compound  system  functional  remark  result
amorphous In-Ga oxide (In:Ga = 1:5)  O atom (neighbours Ga at 1.83 Å (which has 4 O), Ga at 1.89 Å (4 O), Ga at 2.14 Å (5 O); 1.45 Å from the defect) at an O vacancy (charge +2; the missing O was bonded to 1 In and 2 Ga; nearest metals Ga at 1.7 Å, Ga at 2.3 Å, In at 2.5 Å, Ga at 3.0 Å and Ga at 3.2 Å), 1 eV broadening, energy scale calibrated to ZnO's measured peak  r²SCAN with a full core hole  such values missed their lab check; a learned potential made the glass  O K-edge absorption onset at a cross section of 0.25 Mb 532.09 eV; center of gravity of the O K-edge absorption from 528 to 548 eV 538.71 eV; O K-edge XAS peak position (1st of 3 peaks) 533.9 eV; energy position of oxygen K-edge XANES peak 2 of 3 539.9 eV; energy position of peak 3 of 3 in the O K-edge absorption spectrum 546.4 eV
amorphous In-Ga-Zn oxide (In:Ga:Zn = 1:4:1)  hydroxyl's O at interstitial H (charge +1)  r²SCAN with half a core hole  such values missed their lab check; a learned potential made the glass; some sites include a lasting rearrangement of the glass  O K-edge onset (σ = 0.25 Mb, 1 eV broadening, calibrated to expt. ZnO peak, avg. of 32 sites) 533.95 eV; 32-site minimum of the O K-shell photoabsorption threshold Eth (0.25 Mb crossing, 1 eV smearing, calibrated to the experimental ZnO peak position) 532.93 eV; O K-edge onset (σ = 0.25 Mb, 1 eV broadening, calibrated to expt. ZnO peak, max. of 32 sites) 534.59 eV; 1σ scatter of the O K-edge XAS onset over 32 sites 0.38 eV; site-averaged O K-edge XANES onset energy (7 sites with 2 Ga nearest neighbors, 0.25 Mb cross-section criterion, 1 eV broadening, energy scale aligned with the measured ZnO peak) 534.21 eV; site-averaged oxygen K-edge X-ray absorption onset for the 6 atoms bound to 1 gallium and 1 zinc (taken at 0.25 Mb after 1 eV broadening and calibration to the experimental peak of ZnO) 534.10 eV
a-InGaZnO4 at a low density of 5.53 g/cm³  O atom (neighbours Ga at 1.81 Å (which has 4 O), Zn at 2.11 Å (4 O), In at 2.24 Å (4 O), In at 2.49 Å (5 O); 2.14 Å from the defect) at an O vacancy (charge +2; the missing O was bonded to 2 In and 1 Ga; nearest metals In at 2.2 Å, Ga at 2.3 Å, In at 2.4 Å, In at 3.3 Å and Ga at 3.6 Å), 1 eV broadening applied, energy calibrant: measured ZnO peak  r²SCAN with half a core hole  such values missed their lab check; a learned potential made the glass  O K-edge absorption onset at a cross section of 0.25 Mb 531.62 eV; center of gravity of the O K-edge absorption from 528 to 548 eV 538.38 eV; O K-edge XAS peak position (1st of 4 peaks) 535.1 eV; energy position of oxygen K-edge XANES peak 2 of 4 538.0 eV; energy position of peak 3 of 4 in the O K-edge absorption spectrum 542.8 eV; O K-edge XANES peak energy (peak 4 of 4) 546.4 eV
amorphous In-Ga-Zn-O (In:Ga:Zn = 5:1:6)  O atom (neighbours Ga at 1.85 Å (which has 4 O), Zn at 1.94 Å (4 O), In at 2.14 Å (6 O)), defect-free, melt-quenched sample 7, broadened by 1 eV, energy scale aligned to the experimental peak of ZnO  r²SCAN with a full core hole  such values missed their lab check; a learned potential made the glass  O K-edge absorption onset at a cross section of 0.25 Mb 532.16 eV; center of gravity of the O K-edge absorption from 528 to 548 eV 538.51 eV; O K-edge XAS peak position (1st of 2 peaks) 534.1 eV; energy position of oxygen K-edge XANES peak 2 of 2 537.5 eV
amorphous In-Ga-Zn-O (In:Ga:Zn = 1:1:2)  O atom (neighbours Zn at 1.90 Å (which has 4 O), Zn at 2.04 Å (4 O), In at 2.14 Å (5 O), In at 2.39 Å (6 O)), defect-free, melt-quenched sample 8, broadened by 1 eV, energy scale aligned to the experimental peak of ZnO  LAK with a full core hole on r²SCAN geometries  such values missed their lab check; a learned potential made the glass  O K-edge absorption onset at a cross section of 0.25 Mb 531.58 eV; center of gravity of the O K-edge absorption from 528 to 548 eV 538.35 eV; O K-edge XAS peak position (1st of 4 peaks) 533.5 eV; energy position of oxygen K-edge XANES peak 2 of 4 537.0 eV; energy position of peak 3 of 4 in the O K-edge absorption spectrum 539.6 eV; O K-edge XANES peak energy (peak 4 of 4) 541.8 eV
amorphous GaZnO_x (Ga/Zn = 2/1)  O atom (neighbours Ga at 1.84 Å (which has 3 O), Zn at 1.86 Å (3 O), Zn at 1.93 Å (4 O); 2.34 Å from the defect) at an O vacancy (charge 0; the missing O was bonded to 2 Ga and 1 Zn; nearest metals Ga at 1.5 Å, Ga at 1.6 Å, Zn at 2.4 Å, Zn at 3.1 Å and Ga at 3.2 Å), 1 eV broadening applied, energy calibrant: measured ZnO peak  r²SCAN with a full core hole  such values missed their lab check; a learned potential made the glass  O K-edge absorption onset at a cross section of 0.25 Mb 531.79 eV; center of gravity of the O K-edge absorption from 528 to 548 eV 538.81 eV; O K-edge XAS peak position (1st of 4 peaks) 534.0 eV; energy position of oxygen K-edge XANES peak 2 of 4 535.5 eV; energy position of peak 3 of 4 in the O K-edge absorption spectrum 536.8 eV; O K-edge XANES peak energy (peak 4 of 4) 541.4 eV
amorphous In-Ga-Zn-O (In:Ga:Zn = 2:3:1)  O atom (of a hydroxyl; neighbours Ga at 1.85 Å (which has 4 O), In at 2.21 Å (6 O); H at 1.000 Å; 1.0 Å from the defect) at interstitial H (charge +1; as a hydroxyl; nearest metals Ga at 2.4 Å, In at 2.6 Å, In at 2.9 Å, Zn at 3.0 Å and Ga at 3.1 Å), 1 eV broadening applied, energy calibrant: measured ZnO peak  r²SCAN with half a core hole  such values missed their lab check; a learned potential made the glass; includes a lasting rearrangement of the glass  O K-edge absorption onset at a cross section of 0.25 Mb 533.64 eV; center of gravity of the O K-edge absorption from 528 to 548 eV 540.39 eV; O K-edge XAS peak position (1st of 2 peaks) 536.1 eV; energy position of oxygen K-edge XANES peak 2 of 2 540.4 eV
amorphous GaZnO_x (Ga/Zn = 1/5)  O atom (neighbours Ga at 1.83 Å (which has 4 O), Zn at 2.04 Å (4 O), Zn at 2.08 Å (4 O), Zn at 2.23 Å (5 O); 3.88 Å from the defect) at an O vacancy (charge +2; the missing O was bonded to 4 Zn; nearest metals Zn at 1.6 Å, Zn at 1.9 Å, Zn at 2.2 Å, Zn at 2.5 Å and Zn at 3.1 Å), 1 eV broadening applied, energy calibrant: measured ZnO peak  r²SCAN with a full core hole  such values missed their lab check; a learned potential made the glass; includes a lasting rearrangement of the glass  O K-edge absorption onset at a cross section of 0.25 Mb 532.05 eV; center of gravity of the O K-edge absorption from 528 to 548 eV 538.50 eV; O K-edge XAS peak position (1st of 2 peaks) 534.1 eV; energy position of oxygen K-edge XANES peak 2 of 2 541.5 eV
amorphous InGaO_x (In/Ga = 2/1)  O atom (neighbours Ga at 1.79 Å (which has 4 O), In at 2.04 Å (5 O), In at 2.27 Å (4 O); 3.27 Å from the defect) at an O vacancy (charge 0; the missing O was bonded to 2 In and 1 Ga; nearest metals In at 1.7 Å, In at 1.9 Å, Ga at 2.0 Å, In at 3.6 Å and In at 3.8 Å), 1 eV broadening applied, energy calibrant: measured ZnO peak  r²SCAN with a full core hole  such values missed their lab check; a learned potential made the glass  O K-edge absorption onset at a cross section of 0.25 Mb 531.66 eV; center of gravity of the O K-edge absorption from 528 to 548 eV 538.58 eV; O K-edge XAS peak position (1st of 4 peaks) 533.8 eV; energy position of oxygen K-edge XANES peak 2 of 4 535.5 eV; energy position of peak 3 of 4 in the O K-edge absorption spectrum 537.8 eV; O K-edge XANES peak energy (peak 4 of 4) 544.4 eV
amorphous In-Zn oxide (In:Zn = 2:1)  mean spectrum of 64 random O atoms, defect-free, 1 eV broadening, energy scale calibrated to ZnO's measured peak  LAK with a full core hole on r²SCAN geometries  such values missed their lab check; a learned potential made the glass  O K-edge absorption onset at a cross section of 0.25 Mb 531.47 eV; center of gravity of the O K-edge absorption from 528 to 548 eV 538.29 eV; O K-edge absorption peak energy (single peak) 533.4 eV